We ran r²SCAN+rVV10 on the reaction Si-N + NH3 → Si-NH2 + H-N of one molecule with one Si-N bond in amorphous SiCN:H dielectric whose H atomic fraction is 39% (represented by Si₃₆N₂₂C₂₈H₅₄) (at one 1.77 Å bond picked for a low transition state, with the attacked Si bonded to 3 N and 1 C, and the leaving N to 3 Si at angles of 118° and 122° to the bond, in the product) (remark: the glass is a bond-switching model) and found that its Bader atomic charge Q of the attacked silicon centre is 3.05 e, its Bader charge on the leaving N atom is -2.03 e, its Bader charge q of the N from the incoming molecule is -1.68 e and its atoms-in-molecules (AIM) net charge of the transferred hydrogen is 0.48 e.
When the reaction Si-CH3 + H2S → Si-SH + CH4 of one molecule with one Si-CH3 bond in organosilicate glass (SiCOH) with two methyl groups to three Si (modelled as Si27C18O45H54) (at one 1.83 Å bond picked as typical, with the attacked Si bonded to 3 O and 1 C, and the leaving C to 3 H and 1 Si at angles of 109°, 110° and 113° to the bond, before the molecule comes) is calculated with r²SCAN+rVV10 (remark: the glass is a bond-switching model), the Bader atomic charge Q of the attacked silicon centre is 3.15 e and the Bader charge on the leaving C atom is -0.70 e.